First-principles data

With r2SCAN+rVV10, we obtain for the reaction Ru(cymene)(chd) → Ru(cymene)* + chd (with further changes of bonds; Ru(cymene)(chd) = (1,3-cyclohexadiene)(p-cymene)ruthenium) on TiN(111) covered by a complete O layer continuing the N sublattice, with H on one third of the O atoms (0.93 nm² surface unit cell) (remark: not checked against measurements; other bonds change too) a reaction energy from the separated reactants to the adsorbed products of 0.12 eV, an E(separated products) − E(separated reactants) of 0.75 eV and an E$_{des}$ of the gaseous product of 0.63 eV.
Calculations on tricarbonyl(trimethylenemethane)ruthenium adsorbed on a full inhibitor layer of benzoic acid (bound by PhCOOH + OH* → C7H5O2* + H2O; 3.4 per nm²) on a-SiO$_{2}$ (4.1 OH/nm²) (1.45 nm² supercell, gas pressure 10 Pa) with transition-state theory on r2SCAN+rVV10 (remark: not checked against measurements; one patch of a glass that a learned potential made; the slab has a lower form; with estimated vibrations) yield a log10 θ$_{eq}$ of the intact molecule at 250 °C, neglecting reactions of -8.7.
With r2SCAN+rVV10, we obtain for the reaction Mo(cht)(CO)2* + H2 → Mo(cht)(CO)(H2)* + CO (with further changes of bonds) on amorphous HfO$_{2}$ with 6.7 OH/nm² after Mo(cht)(CO)$_{3}$ → Mo(cht)(CO)$_{2}$* + CO (1.19 nm² surface unit cell) (remark: one patch of a glass that a learned potential made; the precursor's own reaction is doubtful; the reference surface relaxed to a lower form; the surface rearranged as it relaxed) a d$_{TS}$(Mo–H) of the bond formed in the reaction of 1.77 angstrom, a d$_{TS}$(Mo–C) of the bond cleaved in the reaction of 3.31 angstrom and a lower bound on the imaginary frequency of the transition state of 31 1/cm.
Calculations on the reaction RuCp2 → C10H9Ru* + H* (by C-H scission, on the surface's metal atoms; RuCp2 = bis(cyclopentadienyl)ruthenium) on (110)-oriented W with a (2×1) superstructure of O in threefold hollows (one O per two surface W atoms) (1.13 nm² surface unit cell) with r2SCAN+rVV10 (remark: this method missed its lab check on barriers) yield an activation barrier relative to the adsorbed state of 0.64 eV and an energy of the transition state with respect to the separated reactants of -0.15 eV.
Calculations on the reaction MoH2(PhEt)* + H2 → MoH3(PhEt·H)* on Si(100)-(2×1), with one H on each dimer atom, carrying the product of Mo(PhEt)2 → Mo(PhEt)* + PhEt (with further changes of bonds) (1.18 nm² cell, gas at 10 Pa) with transition-state theory on rev-vdW-DF2//r2SCAN+rVV10 (remark: not checked against measurements; a lower path may exist; the precursor's own reaction is doubtful) yield an Arrhenius activation energy for reaction from the adsorbed state (250 °C) of 1.50 eV, a log10 of the rate constant from the adsorbed state in s⁻¹ at 250 °C of -3.9, a log10 of the reverse rate constant in s⁻¹ at 250 °C of 3.9 and a log10 of the gross forward rate per site in s⁻¹ at 250 °C, not corrected for the reverse reaction of -12.2.
With r2SCAN+rVV10, we obtain for the reaction HfCl4 → HfCl4* (between the inhibitors) at a full inhibitor layer of p-toluidine (bound by toluidine → C7H8N* + ½ H2; 4.0 per nm²), less one molecule per cell, on clean copper (111) surface (1.48 nm² surface unit cell) (remark: not checked against measurements; the inhibitors move aside, over an unknown barrier) a reaction energy from the separated reactants to the adsorbed products of -1.83 eV.
Calculations on the reaction Ru(dmbd)(CO)3 → RuC9H10O3* (in which the surface's O-H bond parts; Ru(dmbd)(CO)3 = tricarbonyl(2,3-dimethylbutadiene)ruthenium) on hydroxylated (0001) surface of hexagonal La$_{2}$O$_{3}$ with 10.0 OH groups per nm² (1.20 nm² supercell, gas pressure 10 Pa) with transition-state theory on HSE06-D3(BJ)//r2SCAN+rVV10 (remark: r2SCAN+rVV10 missed its lab check on sticking probabilities; the slab has a lower form; the surface has many forms, and lower ones may exist) yield an Arrhenius activation energy for reaction from the adsorbed state (250 °C) of 0.67 eV, a log10 of the rate constant from the adsorbed state in s⁻¹ at 250 °C of 5.1, a log10 of the reverse rate constant in s⁻¹ at 250 °C of 3.4 and a log10 of the gross forward rate per site in s⁻¹ at 250 °C, not corrected for the reverse reaction of 0.1.
With rev-vdW-DF2//r2SCAN+rVV10, we obtain for tricarbonyl(trimethylenemethane)ruthenium adsorbed on a full inhibitor layer of butanal (bound by butanal → C4H7O* + ½ H2; 6.1 per nm²) on clean cobalt (0001) surface (1.47 nm² surface unit cell) (remark: not checked against measurements) an E$_{ads}$ of the molecule (negative = bound) of -0.32 eV.
Calculations on the reaction C6H9* + H2O → hexyne + OH* at a full inhibitor layer of 3-hexyne (bound by hexyne → C6H9* + H*; 2.6 per nm²) on clean (001) surface of C54-TiSi$_{2}$ (1.57 nm² surface unit cell) with rev-vdW-DF2//r2SCAN+rVV10 (remark: r2SCAN+rVV10 missed its lab check on layers' densities and losses; the slab has a lower form) yield an activation barrier relative to the adsorbed state of 0.29 eV, an energy of the transition state with respect to the separated reactants of 0.07 eV, a largest barrier from any local minimum along the path of 0.73 eV, a reaction energy from the separated reactants to the adsorbed products of -0.63 eV, an E(separated products) − E(separated reactants) of 0.95 eV and a ΔE, separated reactants → separated products, annealed surface of 0.67 eV.
Calculations on the reaction [C6H5N]* + Hf(NMe2)4 → NMe2* + [C6H5N]Hf(NMe2)3 (Hf(NMe2)4 = tetrakis(dimethylamido)hafnium) at a full inhibitor layer of aniline (bound by aniline → C6H6N* + ½ H2; 4.0 per nm²), less one molecule per cell, on Ru(0001) with a (2×2) overlayer of 0.25 ML O in hcp hollow sites (1.76 nm² surface unit cell) with rev-vdW-DF2//r2SCAN+rVV10 (remark: not checked against measurements) yield a reaction energy from the separated reactants to the adsorbed products of 1.27 eV.
With HSE06-D3(BJ)//r2SCAN+rVV10, we obtain for the reaction Mo(cht)(CO)2* + H2 → Mo(cht)(CO)(H2)* + CO on Cu2O(100) with 5.6 bridging OH per nm² (a model of copper's native oxide), carrying the product of Mo(cht)(CO)3 → Mo(cht)(CO)2* + CO (1.43 nm² surface unit cell) (remark: not checked against measurements; an unconfirmed saddle) an energy of the transition state with respect to the separated reactants of 1.40 eV.
Calculations on the reaction Ru(cymene)(chd) → Ru(cymene)* + chd (Ru(cymene)(chd) = (1,3-cyclohexadiene)(p-cymene)ruthenium) on a-Ta$_{2}$O$_{5}$ (4.7 OH/nm²) (1.27 nm² supercell, gas pressure 10 Pa) with transition-state theory on rev-vdW-DF2//r2SCAN+rVV10 (remark: this method missed its lab check on sticking probabilities; a lower path may exist; one patch of a glass that a learned potential made; the slab has a lower form; with estimated vibrations) yield a log10(net TOF / s⁻¹) at 150 °C, without competing reactions of -21.7, a log10(net TOF / s⁻¹) at 250 °C, without competing reactions of -17.6, a log10(net TOF / s⁻¹) at 350 °C, without competing reactions of -14.8 and a log10(net TOF / s⁻¹) at 450 °C, without competing reactions of -12.8.
With transition-state theory on HSE06-D3(BJ)//r2SCAN+rVV10, we obtain for the reaction O-H* + Ru(cymene)(chd) → O-Ru(chd)(cymene·H)* (Ru(cymene)(chd) = (1,3-cyclohexadiene)(p-cymene)ruthenium) on amorphous MoO3 with 4.1 OH per nm² (a model of molybdenum's native oxide) (1.46 nm² cell, gas at 10 Pa) (remark: r2SCAN+rVV10 missed its lab check on sticking probabilities; a lower path may exist; a spin crossing wasn't calculated; a structure isn't fully relaxed; its electronic state is in doubt; one patch of a glass that a learned potential made; the product can fall back, so it assumes a further step that takes 1 s; with estimated vibrations) a log10(net TOF / s⁻¹) at 150 °C, without competing reactions of -13.6, a log10(net TOF / s⁻¹) at 250 °C, without competing reactions of -11.1, a log10(net TOF / s⁻¹) at 350 °C, without competing reactions of -10.9 and a log10(net TOF / s⁻¹) at 450 °C, without competing reactions of -11.5.
With r2SCAN+rVV10, we obtain for the reaction Mo(MeCp)(CO)2(NO) → O* + C8H7MoNO2* (Mo(MeCp)(CO)2(NO) = dicarbonyl(methylcyclopentadienyl)(nitrosyl)molybdenum) at a full inhibitor layer of aniline (bound by aniline → C6H6N* + ½ H2; 2.6 per nm²) on bare Mo(110) (1.54 nm² cell) (remark: not checked against measurements; a spectator ligand has slipped on or left its metal; other bonds change too; the inhibitors move aside, over an unknown barrier) a reaction energy from the separated reactants to the adsorbed products of -1.69 eV.
With r2SCAN+rVV10, we obtain for the reaction RuCpEt(CO)2 → Ru(C5H5)Et(CO)* + CO (RuCpEt(CO)2 = dicarbonyl(cyclopentadienyl)(ethyl)ruthenium) on wz-CoO(0001) with 5.7 bridging OH nm⁻², as a model of the native oxide on cobalt (1.40 nm² surface unit cell) (remark: other bonds change too) a r(Ru–O) for the bond formed, product structure of 2.08 angstrom.
Calculations on the reaction HfCp2Cl2 → Hf(C5H5)Cl2* + C5H5* (with further changes of bonds; HfCp2Cl2 = dichlorobis(cyclopentadienyl)hafnium) on disordered RuO$_{2}$/Ru(0001) with 3.8 OH nm⁻², a stand-in for ruthenium's native oxide (1.57 nm² supercell, gas pressure 10 Pa) with transition-state theory on rev-vdW-DF2//r2SCAN+rVV10 (remark: this method missed its lab check on sticking probabilities; a lower path may exist; includes a rearrangement of the surface; its electronic state is in doubt; one patch of a glass that a learned potential made; other bonds change too; the product can fall back, so it assumes a further step that takes 1 s; with estimated vibrations) yield a log10(net TOF / s⁻¹) at 150 °C, without competing reactions of 1.0, a log10(net TOF / s⁻¹) at 250 °C, without competing reactions of -1.9, a log10(net TOF / s⁻¹) at 350 °C, without competing reactions of -3.9 and a log10(net TOF / s⁻¹) at 450 °C, without competing reactions of -5.4.
Calculations on the reaction HfCp(NMe2)3 → C11H22HfN3* + H* (by C-H scission, on the surface's metal atoms; HfCp(NMe2)3 = (cyclopentadienyl)tris(dimethylamido)hafnium) on clean distorted cubic-phase TaN(100) (1.54 nm² supercell, gas pressure 10 Pa) with transition-state theory on r2SCAN+rVV10 (remark: this method missed its lab check on sticking probabilities; a structure isn't fully relaxed; includes a rearrangement of the surface; the ideal slab's distortion is peculiar to this cell; with estimated vibrations) yield an Arrhenius activation energy for reaction from the adsorbed state (250 °C) of 1.05 eV, a log₁₀ of the Arrhenius prefactor for the surface reaction starting from the adsorbed state, in s⁻¹, at 250 °C of 13.3 and a log10 of the rate constant from the adsorbed state in s⁻¹ at 250 °C of 3.2.
With transition-state theory on optB88-vdW//r2SCAN+rVV10, we obtain for H2 adsorbed on AlN(0001), with NH2 on three in four of the top Al atoms and NH3 on the rest, carrying the product of N-H* + RuCp2 → N-Ru(C5H5)* + CpH (1.00 nm² surface unit cell) (remark: not checked against measurements; the polar slab has an unscreened field; the reference surface relaxed to a lower form) an Arrhenius activation energy E$_{a}$,des for desorption of the intact molecule, T = 250 °C of 0.01 eV, a log10(k$_{des}$/s⁻¹) for molecular desorption at 150 °C of 12.5, a log10(k$_{des}$/s⁻¹) for molecular desorption at 250 °C of 12.5, a log10(k$_{des}$/s⁻¹) for molecular desorption at 350 °C of 12.5 and a log10(k$_{des}$/s⁻¹) for molecular desorption at 450 °C of 12.5.
With transition-state theory on r2SCAN+rVV10, we obtain for HfCl4 adsorbed on a full inhibitor layer of aniline (bound by aniline → C6H6N* + ½ H2; 2.4 per nm²), less one molecule per cell, on clean tantalum (110) surface (1.23 nm² surface unit cell) (remark: not checked against measurements; with estimated vibrations) an Arrhenius activation energy E$_{a}$,des for desorption of the intact molecule, T = 250 °C of 3.44 eV, a log10 of the pre-exponential for desorption of the adsorbed molecule without reaction, in s⁻¹, at 250 °C of 17.9, a log10(k$_{des}$/s⁻¹) for molecular desorption at 150 °C of -23.1, a log10(k$_{des}$/s⁻¹) for molecular desorption at 250 °C of -15.2 and a log10(k$_{des}$/s⁻¹) for molecular desorption at 350 °C of -9.9.
Calculations on the reaction N-H* + CCTBA → N-Co2(CO)6(C6H10·H)* (with further changes of bonds; CCTBA = dicobalt hexacarbonyl tert-butylacetylene) on amorphous Si$_{3}$N$_{4}$ with 4.3×10¹⁴ cm⁻² NH$_{2}$ and 4.3×10¹⁴ cm⁻² NH (1.16 nm² surface unit cell) with r2SCAN+rVV10 (remark: this method missed its lab check on barriers; a higher saddle may lie on the way; a lower path may exist; its edge-sharing tetrahedra may be unusually reactive; one patch of a glass that a learned potential made; the slab has a lower form) yield an energy of the transition state with respect to the separated reactants of 1.40 eV.